Simulation summary

1. monoclinic PtSn$_{3}$S$_{7}$Se in Cm, substitutional antimony on the tin site (next to 6 S), 1 in every 6 substituted: MS1 (remark: doubtful: it includes the strain energy of another functional's geometry) substitution energy 1.2 eV
2. MnFe2Co2 in Fmmm: r2SCAN meta-GGA calculated E$_{gap}$ 0.0 eV